r²SCAN gives B substituting for Si at the Σ9 (221)[1-10] symmetric tilt grain boundary in diamond-cubic Si (substituting on the most open Si site, charge -1, one solute atom per 1.33 nm²) (remark: not checked against measurements; no finite-size charge correction) a segregation energy from a substitutional site in bulk Si (negative if bound) of 0.05 eV.